r²SCAN gives Ti$_2$CrCu (space group P4/mmm) a mean spins by Hirshfeld partitioning (Cr) of 2.02 μB. r²SCAN predicts that Ga$_2$MnTi$_6$ (space group P$\bar{6}$2m, #189) has a mean spins by Hirshfeld partitioning (Mn) of 2.12 μB.